Calculations on Y2SbTe in R-3m with PET-MAD-S 1.6 (machine-learned potential) yield a formation enthalpy of -1.52 eV/atom.

With OFR2, we obtain for B5P3NSb in R3m (remark: doubtful: it includes the strain energy of another functional's geometry) a formation enthalpy of -0.02 eV/atom.